r2SCAN run on Fe3CuAl6 [P4/mmm] finished: volume per atom = 13 Å³ per atom
r2SCAN run on LiY [P2_1/m] finished: volume per atom = 27 Å³ per atom
r2SCAN run on Al2S3 [Pbcn] finished: volume per atom = 17 Å³ per atom
r2SCAN run on Re3Ge [R-3c] finished: volume per atom = 15 Å³ per atom